{"compound": "NaLiNb2O6", "space_group": "R3", "system": "N substituting for O (4-fold site), 1 in 24", "method": "r2SCAN", "substitution energy E_sub [eV]": 5.35}
{"compound": "rhombohedral MgZnO2", "space_group": "R-3m, rhombohedral", "system": "substitutional bismuth impurity at the zinc site (Bi(Zn)), 1/8 substitution", "method": "PBEsol", "substitution energy E_sub [eV]": 4.13}
{"compound": "LiAgIn2Te4", "space_group": "I-4", "system": "Cd substituting for Li, 1 in 4", "method": "PBEsol+D3(BJ)", "remark": "doubtful: it includes the strain energy of another functional's geometry", "substitution energy E_sub [eV]": 1.87}
{"compound": "AlB2-type MgB2", "space_group": "P6/mmm", "system": "Al substituting for B, 1 in 16", "method": "r2SCAN", "remark": "doubtful: it includes the strain energy of another functional's geometry", "substitution energy E_sub [eV]": 2.80}
{"compound": "trigonal Hf3Se4Te2", "space_group": "P-3m1, trigonal", "system": "substitutional arsenic impurity at the tellurium site (As(Te)), 1/8 substitution", "method": "PBE+D3(BJ)", "substitution energy E_sub [eV]": 0.84}
{"compound": "monoclinic In3Ga2N5", "space_group": "Cm, monoclinic", "system": "substitutional lead impurity at the indium site (Pb(In)) (site 1 of 3), 1/9 substitution", "method": "PBEsol", "substitution energy E_sub [eV]": 1.95}
{"compound": "tetragonal Th2GaH4", "space_group": "I4/mcm, tetragonal", "system": "substitutional tin impurity at the gallium site (Sn(Ga)), 1/6 substitution", "method": "PBEsol", "substitution energy E_sub [eV]": -0.35}
{"compound": "monoclinic Ca2WMoO8", "space_group": "C2, monoclinic", "system": "substitutional yttrium impurity at the calcium site (Y(Ca)) (site 1 of 2), 1/4 substitution", "method": "PBEsol", "remark": "doubtful: it includes the strain energy of another functional's geometry", "substitution energy E_sub [eV]": -0.26}